DFT results

1. triclinic LiGdCd$_{10}$O$_8$S$_4$ (space group P1, no. 1): hybrid DFT (HSE06) calculated smallest direct gap 1.56 eV
2. Cr3BO6 (space group Pnma): DFT (r2SCAN) (remark: the magnetic order is undecided) net magnetic moment μ 0.00 μB per atom